{"formula": "rhombohedral BaFe2Nb2(PO4)6", "sg": "R3", "xc": "HSE06", "largest magnitude of the magnetisation integrated over one Fe-centred atomic sphere [μB]": 4.11}
{"formula": "monoclinic strontium titanium molybdenum oxide (Sr3TiMo2O9)", "sg": "C2", "xc": "HSE06", "largest magnitude of the magnetisation integrated over one Mo-centred atomic sphere [μB]": 0.94}
{"formula": "monoclinic K2Cu5(OH)4Cl8·2H2O", "sg": "Pc", "xc": "HSE06", "largest magnitude of the magnetisation integrated over one Cu-centred atomic sphere [μB]": 0.75}
{"formula": "triclinic cesium copper nickel fluoride (Cs2Cu3NiF10)", "sg": "P-1", "xc": "HSE06", "largest magnitude of the magnetisation integrated over one Ni-centred atomic sphere [μB]": 1.75, "largest magnitude of the magnetisation integrated over one Cu-centred atomic sphere [μB]": 0.83}
{"formula": "orthorhombic CaCo2O2(PO4)2", "sg": "Fddd", "xc": "HSE06", "largest magnitude of the magnetisation integrated over one Co-centred atomic sphere [μB]": 1.89, "largest magnitude of the magnetisation integrated over one O-centred atomic sphere [μB]": 0.60}
{"formula": "trigonal titanium vanadium bromide (TiVBr6)", "sg": "P-31m", "xc": "HSE06", "largest magnitude of the magnetisation integrated over one V-centred atomic sphere [μB]": 2.35}
{"formula": "NiIrAsO6", "sg": "P-31c", "xc": "HSE06", "largest magnitude of the magnetisation integrated over one Ni-centred atomic sphere [μB]": 1.72, "largest magnitude of the magnetisation integrated over one Ir-centred atomic sphere [μB]": 0.84}
{"formula": "La3Fe4CmO12", "sg": "Pm", "xc": "HSE06", "maximum magnitude of the sphere-integrated Cm moment [μB]": 6.44, "largest magnitude of the magnetisation integrated over one Fe-centred atomic sphere [μB]": 3.98}